Compound	System	Method	Remark	Al–Cl distance (bond formed in the reaction) [angstrom]	Mayer bond order of the Al–Cl bond formed in the reaction
initial complex of WO2Cl2 with AlH(CH3)2 on the gas-phase ligand-exchange pathway to WH(O)2Cl + Al(CH3)2Cl	multiplicity: singlet	ωB97X-D3(BJ)	-	4.15	0.00
intermediate of the gas-phase ligand exchange MoOCl3 + Al(N(CH3)2)3 → MoO(N(CH3)2)Cl2 + Al(N(CH3)2)2Cl	doublet, before the old bond breaks but after the new one forms	ωB97X-D3(BJ)	-	2.28	0.61
the transition state of the gas-phase ligand exchange Ru(CH3)2Cl2 + Al(CH3)3 → Ru(CH3)3Cl + Al(CH3)2Cl	triplet path, step 2 of 2	ωB97X-D3(BJ)	-	2.19	0.80
the product complex of the gas-phase ligand exchange RuCl4 + AlI3 → RuCl3I + AlClI2	singlet	ωB97X-D3(BJ)	spin-contaminated	2.20	0.78